Calculated properties

Compound, System, Functional, Remark, Result
unpassivated (001) face of β-Mo2N, "ordered monolayer of the thiol C18H38S (R-SH → RS* + ½ H2, R = octadecyl)", BEEF-vdW on rev-vdW-DF2 geometries, this kind of calculation missed its lab check; r2SCAN+rVV10's magnetism here may be an artefact, packing density with the lowest energy per molecule (out of 3.69 and 5.54) 3.69 molecules/nm²
bare (1-102) surface of α-Al2O3, "ordered monolayer of the amine C10H6F17N (R-NH2 → RNH2*, R = 1H,1H,2H,2H-perfluorodecyl)", optB88-vdW on rev-vdW-DF2 geometries, this kind of calculation missed its lab check, "packing density with the lowest energy per molecule (out of 2.05, 2.74 and 3.08) 2.05 molecules/nm²"
pristine AlN(10-10), "ordered monolayer of the phosphonic acid C11H26NO3P (R-PO(OH)2 → RPO3H* + H*, R = 11-aminoundecyl, H* on a surface anion)", BEEF-vdW on rev-vdW-DF2 geometries, "this kind of calculation missed its lab check; at one density or more, protons moved, so the layer isn't quite the equation's product; at one density or more, the molecules pull a cation off the surface, and may etch it", "packing density with the lowest energy per molecule (out of 2.59, 3.24 and 4.32) 3.24 molecules/nm²"
pristine GaN(10-10), "ordered monolayer of the alcohol C4H10O (R-OH → RO* + H*, R = butyl, H* on a surface anion)", optB88-vdW on rev-vdW-DF2 geometries, this kind of calculation missed its lab check, "packing density with the lowest energy per molecule (out of 2.43, 3.04 and 4.06) 3.04 molecules/nm²"
bare NiAl(110), "ordered monolayer of the carboxylic acid C12H24O3 (R-COOH → RCOO* + ½ H2, R = 11-hydroxyundecyl)", optB88-vdW on rev-vdW-DF2 geometries, this kind of calculation missed its lab check, packing density with the lowest energy per molecule (out of 3.46 and 4.33) 4.33 molecules/nm²
bare Ta(110), "ordered monolayer of the thiol C12H10S (R-SH → RS* + ½ H2, R = biphenyl-4-yl)", BEEF-vdW on rev-vdW-DF2 geometries, "this kind of calculation missed its lab check; at one density or more, a packing with broken molecules is lower, so the layer may not last", "packing density with the lowest energy per molecule (out of 3.72, 4.35 and 5.21) 3.72 molecules/nm²"
bare monoclinic HfO2(001), "ordered monolayer of the thiol C11H22S (R-SH → RS* + H*, R = undec-10-enyl, H* on a surface anion)", BEEF-vdW on rev-vdW-DF2 geometries, "this kind of calculation missed its lab check; at one density or more, includes a rearrangement of the surface", packing density with the lowest energy per molecule (out of 2.53 and 3.79) 2.53 molecules/nm²
bare wurtzite ZnO(10-10), "ordered monolayer of the sulfonic acid C4H10O3S (R-SO3H → RSO3* + H*, R = butyl, H* on a surface anion)", optB88-vdW on rev-vdW-DF2 geometries, this kind of calculation missed its lab check, "packing density with the lowest energy per molecule (out of 2.39, 2.98 and 3.98) 2.98 molecules/nm²"